DFT results

Calculations on In2AlGaP4 (P3m1) with PET-OMAD-S (machine-learned potential) yield an E_f of -0.3 eV per atom.
Calculations on Mn3Fe3Sn2N2 (P-4m2) with DFT-PBE (remark: doubtful) yield an E_f of -0.1 eV per atom.